{"compound": "α-cristobalite SiO2 (101) with silanol number αOH = 4.9 nm⁻² (single silanols)", "system": "Si atom (in Cl4Si2; bonded to 3 Cl and Si) of the adsorbed product of the step O-Si(SiCl3)Cl2* + H → O-Si(SiCl3)Cl* + HCl (earlier: Si2Cl6 binds at O-H and loses Cl as HCl; SiCl3 = trichlorosilyl), coverage 0.61 × 10¹⁴ cm⁻²", "method": "HSE06 ΔSCF on r2SCAN+rVV10 geometries", "remark": "its lab check passed, but had no case like this; the product may have lower forms", "Si 2p3/2 core-electron binding energy (CEBE) from the adsorbate-free substrate's vacuum level on a scale anchored to one measured line [eV]": 108.50, "Si 2p3/2 BE shift from the substrate signal [eV]": -0.19}
{"compound": "underdense amorphous InGaZnO4 of density 4.75 g/cm³", "system": "Zn atom (bonded to 4 O; 3.75 Å from the defect) at interstitial H (charge -1; as H on metal; nearest metals Zn at 1.6 Å, In at 2.1 Å, Zn at 2.1 Å, Ga at 3.0 Å and In at 3.2 Å)", "method": "LAK on r2SCAN geometries", "remark": "such values missed their lab check; a learned potential made the glass; usually not the lowest form at this charge", "C_Q(⁶⁷Zn) [MHz]": 26.6}
{"compound": "Ru(0001) with a quarter monolayer of atomic oxygen adsorbed at hcp hollows in a (2×2) arrangement", "system": "C atom (bonded to F and 2 C, and to Ru of the surface; one of 2 alike) of intact adsorbed hexafluorobutadiene, coverage 0.99 × 10¹⁴ cm⁻²", "method": "PBEsol ΔSCF on r2SCAN+rVV10 geometries", "remark": "not checked against measurements; at best metastable, as a reacted form is lower; a bond of the surface opens", "core-level C 1s binding-energy shift (relative to C bonded to 2 C and F in gaseous C4F6, after adding the adsorbate-free surface's work function) [eV]": -2.65}
{"compound": "hydrogen-covered silicon (001)-2×1 surface containing nonrebonded SB steps", "system": "reaction AsH3(g) + H* → AsH2* + H2(g) (exchange with a surface group; the two bonds swap partners) at a surface Si atom at a step's edge, 4.73 nm² slab cell", "method": "ωB97M-V//r2SCAN+rVV10", "remark": "not checked against measurements", "activation energy with respect to the adsorbed reactant [eV]": 2.44, "apparent activation energy (TS relative to the separated reactants) [eV]": 2.16, "reverse barrier from the adsorbed products [eV]": 2.47, "energetic span of the reaction path, desorption included (largest rise from any state to a later one) [eV]": 2.44}
{"compound": "OH-terminated amorphous HfO2 (6.7 OH nm⁻²)", "system": "reaction O-H* + MoCl5 → O-MoCl4* + HCl at a full inhibitor layer of 3-hexyne (bound by hexyne + H* → C6H11*; 2.5 per nm²), less one molecule per cell,, lateral cell area: 1.19 nm²", "method": "r2SCAN+rVV10", "remark": "not checked against measurements; one patch of a glass that a learned potential made", "ΔE_rxn (separated reactants → separated products) [eV]": -1.23}